Computed values

Calculations on a neutral Si vacancy in Ti2SiGe (P2/m) (24-atom cell) with DFT-r2SCAN yield a density of states within about 0.4 eV of the Fermi level of 0.662 states/eV per atom.

Calculations on a P-for-Se substitution (P_Se) (site 3 of 4) in ReMo2WSe8 (Imm2) (6.25% P doping) with PBE+D3(BJ) yield a density of states within about 0.4 eV of the Fermi level of 0.217 states/eV per atom.

Calculations on CoRu2Mo (P4/mmm) with DFT-r2SCAN yield a density of states within about 0.4 eV of the Fermi level of 0.818 states/eV per atom.

With DFT-r2SCAN, we obtain for neutral antisite Ni on the Al sublattice (Ni_Al) (next to 2 Co and 6 Ni) in Al3Ni2Co (P-3m1) (36-atom host supercell) a density of states within about 0.4 eV of the Fermi level of 0.398 states/eV per atom, a spin polarisation near the Fermi level of -21.17 %, a net spin moment of the cell of 10.04 μB and a largest spin moment on one atom of 1.271 μB.